{"compound": "Fe4MnNi15", "space_group": "No. 123", "system": "substitutional molybdenum on the iron site (MoFe) (site 1 of 2), 25% Mo-doped", "method": "HSE06", "density of states N(E) averaged over approximately E_F ± 0.4 eV [states/eV per atom]": 0.209, "DOS spin polarization near E_F [%]": 38.28, "cell spin magnetic moment [Bohr magnetons]": 27.83, "maximum site-projected spin moment [Bohr magnetons]": 3.991}
{"compound": "ordered Hf0.8Zr0.2C", "space_group": "No. 139", "method": "r2SCAN+SOC", "density of states N(E) averaged over approximately E_F ± 0.4 eV [states/eV per atom]": 0.112}
{"compound": "AgPt3Sn4Sr2", "space_group": "No. 115", "system": "neutral tin vacancy defect (VSn) (site 3 of 3), calculated in a cell of 30 atoms", "method": "PBEsol", "density of states N(E) averaged over approximately E_F ± 0.4 eV [states/eV per atom]": 0.473}
{"compound": "AuNb6Rh", "space_group": "No. 200", "system": "substitutional palladium on the gold site (PdAu), 1-in-4 replacement", "method": "HSE06", "density of states N(E) averaged over approximately E_F ± 0.4 eV [states/eV per atom]": 0.743}
{"compound": "V2Pt3", "space_group": "I4/mmm", "method": "PBEsol", "density of states N(E) averaged over approximately E_F ± 0.4 eV [states/eV per atom]": 0.803}
{"compound": "InAl2N2As", "space_group": "Cm", "system": "C substituting for N (site 1 of 4), 1 in 12", "method": "PBEsol", "density of states N(E) averaged over approximately E_F ± 0.4 eV [states/eV per atom]": 0.068}
{"compound": "Pt3SnSr2", "space_group": "No. 166", "system": "substitutional lanthanum on the strontium site (LaSr), 1-in-8 replacement", "method": "LDA", "density of states N(E) averaged over approximately E_F ± 0.4 eV [states/eV per atom]": 0.472}
{"compound": "Mn5Si3-type Si3Y5", "method": "r2SCAN-L", "density of states N(E) averaged over approximately E_F ± 0.4 eV [states/eV per atom]": 0.600}
{"compound": "CN3Ti6V2", "space_group": "No. 8", "system": "substitutional zirconium on the titanium site (Zr_Ti) (site 1 of 6), 1-in-18 replacement", "method": "r2SCAN+rVV10", "density of states N(E) averaged over approximately E_F ± 0.4 eV [states/eV per atom]": 0.600}
{"compound": "Au3SrZn2", "space_group": "No. 191", "method": "PBEsol", "density of states N(E) averaged over approximately E_F ± 0.4 eV [states/eV per atom]": 0.400}
{"compound": "MoNiRu2", "space_group": "No. 123", "system": "substitutional gold on the ruthenium site (AuRu), 1-in-16 replacement", "method": "PBEsol", "density of states N(E) averaged over approximately E_F ± 0.4 eV [states/eV per atom]": 0.843}
{"compound": "Ba2GaGePt6", "space_group": "No. 166", "system": "neutral platinum vacancy defect (VPt), calculated in a cell of 30 atoms", "method": "r2SCAN", "density of states N(E) averaged over approximately E_F ± 0.4 eV [states/eV per atom]": 0.353}
{"compound": "permingeatite (Cu3SbSe4)", "system": "substitutional rhenium on the copper site (ReCu) (site 2 of 2), 1-in-12 replacement", "method": "PBEsol", "density of states N(E) averaged over approximately E_F ± 0.4 eV [states/eV per atom]": 0.416}
{"compound": "cobalt (Co)", "space_group": "No. 225", "system": "rhodium substitutional (RhCo), 1-in-27 replacement", "method": "HSE06", "density of states N(E) averaged over approximately E_F ± 0.4 eV [states/eV per atom]": 0.417, "DOS spin polarization near E_F [%]": -56.30, "cell spin magnetic moment [Bohr magnetons]": 50.12, "maximum site-projected spin moment [Bohr magnetons]": 2.025}
{"compound": "CoFeSi", "space_group": "No. 189", "method": "LDA", "density of states N(E) averaged over approximately E_F ± 0.4 eV [states/eV per atom]": 1.065, "DOS spin polarization near E_F [%]": -47.14, "maximum site-projected spin moment [Bohr magnetons]": 2.063}
{"compound": "palladium ditelluride (PdTe2)", "space_group": "No. 164", "method": "MGGAC", "density of states N(E) averaged over approximately E_F ± 0.4 eV [states/eV per atom]": 0.443}
{"compound": "Ge2MgRu2", "space_group": "No. 139", "method": "r2SCAN+rVV10", "density of states N(E) averaged over approximately E_F ± 0.4 eV [states/eV per atom]": 0.343}
{"compound": "Cu4Ge4U3", "space_group": "No. 12", "system": "substitutional lead on the germanium site (PbGe) (6-fold site), 1-in-12 replacement", "method": "optB88-vdW", "density of states N(E) averaged over approximately E_F ± 0.4 eV [states/eV per atom]": 1.515, "DOS spin polarization near E_F [%]": 75.08, "cell spin magnetic moment [Bohr magnetons]": 21.84, "maximum site-projected spin moment [Bohr magnetons]": 2.249}
{"compound": "gold (Au)", "method": "HSE06", "remark": "doubtful", "density of states N(E) averaged over approximately E_F ± 0.4 eV [states/eV per atom]": 0.309}
{"compound": "Ta4Mo3Ir", "space_group": "Pmmm", "system": "neutral Ir vacancy, 32-atom cell", "method": "HISS", "density of states N(E) averaged over approximately E_F ± 0.4 eV [states/eV per atom]": 0.479}
{"compound": "GeSnV", "space_group": "No. 153", "method": "PBEsol", "density of states N(E) averaged over approximately E_F ± 0.4 eV [states/eV per atom]": 0.617, "DOS spin polarization near E_F [%]": 5.77, "G_VRH [GPa]": 75.75, "polycrystalline Young's modulus (Hill) [GPa]": 188.8, "Γ-point frequency of the computational cell's topmost phonon branch [cm^-1]": 256.5, "maximum site-projected spin moment [Bohr magnetons]": 0.259}
{"compound": "trigonal BaSi2", "space_group": "P-3m1", "system": "neutral Ba vacancy, 27-atom cell", "method": "OFR2", "density of states N(E) averaged over approximately E_F ± 0.4 eV [states/eV per atom]": 0.379}
{"compound": "L21 AlCu2Ti", "method": "r2SCAN", "density of states N(E) averaged over approximately E_F ± 0.4 eV [states/eV per atom]": 0.406}
{"compound": "NiPt4Si3Sr2", "space_group": "No. 115", "system": "neutral platinum antisite on the silicon site (PtSi) (4-fold site), calculated in a cell of 30 atoms", "method": "HISS", "density of states N(E) averaged over approximately E_F ± 0.4 eV [states/eV per atom]": 0.374}
{"compound": "AuBaSn3", "space_group": "No. 107", "system": "substitutional indium on the gold site (InAu), 1-in-5 replacement", "method": "LDA", "density of states N(E) averaged over approximately E_F ± 0.4 eV [states/eV per atom]": 0.367}
{"compound": "AgBa2Pd3Zn4", "space_group": "No. 21", "method": "r2SCAN", "density of states N(E) averaged over approximately E_F ± 0.4 eV [states/eV per atom]": 0.408, "G_VRH [GPa]": 13.53, "polycrystalline Young's modulus (Hill) [GPa]": 37.69, "Hill-averaged Poisson ratio": 0.392, "polycrystalline longitudinal elastic wave velocity v_l [km/s]": 3.207, "transverse wave speed c_T in a polycrystalline solid [km/s]": 1.349}
{"compound": "LaNiSb", "space_group": "No. 194", "method": "HSE06", "density of states N(E) averaged over approximately E_F ± 0.4 eV [states/eV per atom]": 0.349}
{"compound": "Mg2WPd9", "space_group": "P4/mmm", "system": "Sn substituting for Mg, 1 in 8", "method": "r2SCAN", "density of states N(E) averaged over approximately E_F ± 0.4 eV [states/eV per atom]": 0.550}
{"compound": "Ba2IrO4", "space_group": "I4/mmm", "system": "Cs substituting for Ba, 10% Cs", "method": "r2SCAN", "density of states N(E) averaged over approximately E_F ± 0.4 eV [states/eV per atom]": 0.495}
{"compound": "In6N2P3Sb", "space_group": "No. 6", "system": "neutral nitrogen vacancy defect (VN) (site 2 of 2), calculated in a cell of 24 atoms", "method": "HSE06", "density of states N(E) averaged over approximately E_F ± 0.4 eV [states/eV per atom]": 0.144}
{"compound": "ordered InTe0.5Se0.5", "space_group": "No. 166", "system": "neutral indium vacancy defect (VIn), calculated in a cell of 28 atoms", "method": "r2SCAN+D3(BJ)", "density of states N(E) averaged over approximately E_F ± 0.4 eV [states/eV per atom]": 0.395}
{"compound": "C8Hf2NbTa5", "space_group": "No. 160", "method": "r2SCAN+SOC", "density of states N(E) averaged over approximately E_F ± 0.4 eV [states/eV per atom]": 0.271}